elemental silicon (No. 227), (100) cleavage through a layer of substitutional Sb on Si sites, Sb coverage 1.69 atoms nm⁻² or 1 per 4 primitive 1×1 cells, no net cell charge, cleavage through a 1.36 Å interlayer gap; PBEsol on rescaled r2SCAN geometries (remark: not checked against measurements; may be of another magnetic state); rigid ΔW_sep per Sb atom (doped minus pure crystal) -2.54 eV; σ_max of the rigid traction–separation curve (estimated at the r²SCAN peak position) 27.6 GPa; estimated change in peak cohesive stress (σ_max − σ_max,pure)/σ_max,pure at the r2SCAN peak-traction opening -8.2 %